Task: estimate the PET-OMat-S (machine-learned potential) result for BaPd2Sb2 (space group P4/mmm).
Answer: B0 56 GPa

Q: What does GGA-PBE give for LiCaAlP2 (space group Pmmm)?
A: The B0 is 40 GPa.

Q: What does r²SCAN give for Nb2CAs MAX phase (under biaxial strain of -2.4% in the (0001) plane)?
A: The N(E) within ~0.2 eV of EF is 0.368 states/eV per atom, the strain energy is 17.59 meV atom⁻¹ and the mean in-plane stress (negative in compression) is -7.578 GPa.

Task: estimate the GGA-PBEsol result for tetragonal Pb2Fe2Sm (space group I4/mmm).
Answer: lattice parameter along the a axis 4.109 Å, unit-cell parameter c 12.83 Å, theoretical density 10.37 g/cc and mean nearest-neighbour (NN) spacing 2.770 Å

Q: What does rev-vdW-DF2 give for orthorhombic CrSBr (space group Pmmn) (-1.6% strain applied along the [001] axis)?
A: The volume is 22 Å³ per atom.

Q: What does GGA-PBEsol give for orthorhombic SnGaAg6 (space group Pmm2) (under biaxial strain of +1.5% in the (001) plane)?
A: The lattice parameter along the a axis is 4.753 Å, the length of lattice vector b is 5.938 Å, the unit-cell parameter c is 4.964 Å, the theoretical density is 9.903 g/cc, the mean nearest-neighbour (NN) spacing is 2.852 Å and the minimum distance from Sn to its nearest neighbors is 2.895 Å.

Task: estimate the GGA-PBE result for rhombohedral FeInO3 (space group R32) (uniaxially strained by +3% along [0001], zero transverse strain).
Answer: max. atomic spin moment ms 3.828 Bohr magnetons, strain energy 6.627 meV atom⁻¹ and uniaxial stress σ (positive in tension) 6.353 GPa

Q: What does DFT-LDA give for C54-TiSi2 (+1% strain applied along the [010] axis)?
A: The N(E) within ~0.2 eV of EF is 0.370 states/eV per atom, the strain energy is 1.365 meV atom⁻¹ and the uniaxial stress σ (positive in tension) is 3.227 GPa.

Task: estimate the PET-OMAD-S (machine-learned potential) result for trigonal In3P2Sb (space group P3m1) (under biaxial strain of -1% in the (0001) plane).
Answer: volume 28 Å³ per atom

Task: estimate the HSE result for rhombohedral Ge5Se2Te3 (space group R-3m).
Answer: calculated band gap 0.5 eV

Task: estimate the GGA-PBE result for W3Ag (space group P2/m) (at 7.5 GPa).
Answer: N(E) within ~0.2 eV of EF 0.639 states/eV per atom

Task: estimate the PW91 result for hexagonal MoNb2N3 (space group P-6m2).
Answer: calculated band gap 0.0 eV

Q: What does PET-MAD-S 1.6 (machine-learned potential) give for monoclinic PdPtF8 (space group C2)?
A: The formation energy from the elements is -1.4 eV atom⁻¹.

Task: estimate the GGA-PBE result for Au.
Answer: N(E) within ~0.2 eV of EF 0.281 states/eV per atom, mean magnitude of the group velocity on the Fermi surface 13.49 10⁵ m/s, modulus of rigidity (Hill average) 20.60 GPa, E_Hill 59.02 GPa, C11 162.2 GPa and C12 137.9 GPa
As measured, it has a shear modulus of 28 GPa (fcc, 293 K), a Young's modulus of 80 GPa (fcc, 293 K), a C11 of 191 GPa (fcc) and a C12 of 157 GPa (single crystal, 298 K, adiabatic).

Q: What does r²SCAN give for monoclinic Ni3CoGe2Si2 (space group Pm) (under biaxial strain of +1.6% in the (010) plane)?
A: The calculated band gap is 0.0 eV.

Q: What does optB86b-vdW give for a sheet of WMoTe4 (+1% biaxial strain in its plane)?
A: The E_vac − E_CBM is 4.0 eV.